Simulation summary

With harmonic transition-state theory on rev-vdW-DF2, we obtain for the reaction SiH3Br* → SiH3* + Br* on Mo(111) (remark: this method missed its lab check on barriers; it probably has a faster way to split; no saddle was found on the path) a log10 of the forward rate constant in s⁻¹ at 200 °C of 13.0, a log10 of the forward rate constant in s⁻¹ at 300 °C of 13.1, a log10 of the forward rate constant in s⁻¹ at 400 °C of 13.1, a log10 of the reverse rate constant in s⁻¹ at 300 °C, per site at unit coverages of -5.2 and a log10 of the reaction probability per gas-surface collision at 300 °C of 0.0.
With harmonic transition-state theory on optB88-vdW//rev-vdW-DF2, we obtain for Al(CH<sub>3</sub>)<sub>3</sub>Cl* → Al(CH<sub>3</sub>)<sub>3</sub>* + Cl* on Al/Sc-terminated Al<sub>3</sub>Sc(111) (remark: the same calculation in rev-vdW-DF2 missed its lab check on barriers; an adsorbate has partly split; the path may rise further; only an estimate, as no saddle converged) a log10 of the forward rate constant in s⁻¹ at 200 °C of 10.6, a log10 of the forward rate constant in s⁻¹ at 300 °C of 10.8 and a log10 of the forward rate constant in s⁻¹ at 400 °C of 11.0.